First-principles data

crystal	case	functional	remark	quadrupole coupling C_Q of ¹⁷O [MHz]
In-Ga-O in the amorphous phase (In:Ga at. ratio 1:1)	O atom (bonded to 2 In and 1 Ga; 3.20 Å from the defect) at an O vacancy (charge +2; the missing O was bonded to 3 In and 1 Ga; nearest metals In at 2.3 Å, Ga at 2.4 Å, In at 2.6 Å, In at 2.8 Å and In at 3.8 Å)	HSE06 on r²SCAN geometries	such values missed their lab check; a learned potential made the glass	4.90
a-In–Ga–Zn–O with cation ratio In:Ga:Zn = 2:3:1	O atom (bonded to 1 In and 2 Ga; 3.92 Å from the defect) at an O vacancy holding one H (charge -1; as H on metal; the missing O was bonded to 3 In; nearest metals In at 1.8 Å, In at 2.3 Å, In at 2.5 Å, Zn at 2.9 Å and Ga at 3.0 Å)	HSE06 on r²SCAN geometries	such values missed their lab check; a learned potential made the glass; metals trap two of the electrons, and in HSE06 such forms are almost never as stable as charge +1; the sign means little, as η is near 1	5.00
amorphous In-Ga-Zn oxide (In:Ga:Zn = 1:2:1)	O atom (bonded to 2 In and 1 Ga at 1.87 to 2.17 Å), defect-free, quenched sample 7	r²SCAN with semicore states	such values missed their lab check; a learned potential made the glass	5.96
Ga-Zn-O in the amorphous phase (Ga:Zn at. ratio 1:2)	O atom (bonded to 4 Zn; 2.66 Å from the defect) at interstitial H (charge +1; as a hydroxyl; nearest metals Ga at 2.5 Å, Zn at 2.6 Å, Zn at 2.7 Å, Ga at 2.8 Å and Zn at 3.0 Å)	HSE06 on r²SCAN geometries	such values missed their lab check; a learned potential made the glass; includes a lasting rearrangement of the glass	-1.93